Simulation summary

At the PBEsol level, the (1 1 0) face of tetragonal Ag1 Hf1 Zr1 in I4mm (film 6.8 angstroms in thickness) shows a density of states within about 0.2 eV of the Fermi level of 1.540 states/eV per atom.
According to GAM, the (1 0 0) face of tetragonal Cu3 Pt1 in I4/mmm (film 3.7 angstroms in thickness) (remark: doubtful) has a density of states within about 0.2 eV of the Fermi level of 0.402 states/eV per atom.